- NiRh8 (I4/mmm), (110) surface plane, film thickness 22.5 Å: HSE06 calculated E_g 0.0 eV
- Br3NiRb (P63/mmc), (10-10) surface plane, film thickness 12.5 Å: HSE06 (remark: not the ground state) calculated E_g 3.4 eV
- NiPt5, slab model of the (010) surface, about 12 Å thick, with palladium in place of the outermost platinum: HSE06 calculated E_g 0.0 eV
- CoIr2Pt (R3m), (11-20) surface plane, film thickness 8.1 Å: HISS calculated E_g 0.0 eV
- FePt4Pd (P4/mmm): HSE06 calculated E_g 0.0 eV
- CaZnGa3 (I4mm), (100) surface, 8.3 Å film: HSE06 calculated E_g 0.0 eV
- marcasite-type NiSe2 (Pnnm), (100) surface, 9.7 Å film: PBEsol+DMFT calculated E_g 0.0 eV
- In2MgSr3 (P2/m): r²SCAN calculated E_g 0.0 eV
- WMo2O6 (P42/mnm), (001) surface, 4.0 Å film: PBEsol calculated E_g 0.0 eV
- Cr2LaP2 (I4/mmm), (101) surface plane, film thickness 10.7 Å: HSE03 calculated E_g 0.0 eV
- Ga4InP2Sb3 (R3m): r2SCAN+D3(BJ)-ATM+SOC calculated E_g 0.0 eV
- CrNbSi (P-62m), (10-10) surface plane, film thickness 5.7 Å: HSE06 calculated E_g 0.0 eV
- Ag3Ga2Zn3 (C2/m), (010) surface plane, film thickness 6.8 Å: PBEsol calculated E_g 0.0 eV
- Co4Ni (Immm), (001) surface, 6.1 Å film: r²SCAN calculated E_g 0.0 eV
- CrV4W3 (P4/mmm), (110) surface plane, film thickness 6.4 Å: HSE06 calculated E_g 0.0 eV
- BaSr (P-3m1), (10-10) surface plane, film thickness 14.7 Å: HSE06 calculated E_g 0.0 eV
- RbInBr2 (C2/c): HSE12s calculated E_g 2.6 eV
- F6PbPt (R-3m): HSE06 calculated E_g 3.9 eV
- MgNiO3 (Pnma), (100) surface, 10.2 Å film: HSEsol calculated E_g 1.1 eV
- SrAl2S4 (I422): MS1 calculated E_g 4.6 eV
- CNb2Si (P63/mmc): HSE06 calculated E_g 0.0 eV
- Fe2MnNi3 (P4/mmm), (101) surface plane, film thickness 4.8 Å: HSE06 calculated E_g 0.0 eV
- Ca2O4Si (C2/c): r²SCAN calculated E_g 5.3 eV
- Ir3W (Pm-3m), (111) surface plane, film thickness 4.5 Å: SOGGA calculated E_g 0.0 eV
- InPd2Zn (Fm-3m), (110) surface plane, film thickness 4.4 Å: PBEsol calculated E_g 0.0 eV
- Al3Fe (P42/mnm): r2SCAN-L calculated E_g 0.2 eV
- Ba2Nb2O7 (C2/m): HSE06 calculated E_g 5.8 eV
- Br10Rb3S2Ta2Tl (Pmm2): DD-r2SCANH calculated E_g 3.6 eV
- BaCoLa2O12SrTe2 (R3): PBEsol+DMFT calculated E_g 3.0 eV
- AuInSc, slab model of the (11-20) surface, about 9 Å thick, with gallium in place of the outermost indium: OFR2 calculated E_g 0.0 eV
- Cs2F6NaTi (Fm-3m), (110) surface plane, film thickness 12.3 Å: HISS calculated E_g 4.0 eV
- Hf2Mg3N6Ti, slab model of the (100) surface, ca. 13 Å thick, in the ordered crystal's own setting: GW (G0W0 from r2SCAN) calculated E_g 2.4 eV